Computed values

* interstitial H near the interface of HfO2 on In-terminated InAs(001), 1.3 Å into the InAs from interface 1, the upper cation-terminated (001) face of InAs against HfO2, bonded to 1 O at charge +1, bonded to 1 O at charge -1: r2SCAN meta-GGA (remark: one site in one model; one charge is only metastable; its depth differs with its charge; the same calculation in HSE06 missed its lab check) (+1/0) charge transition level above the VBM of InAs 2.20 eV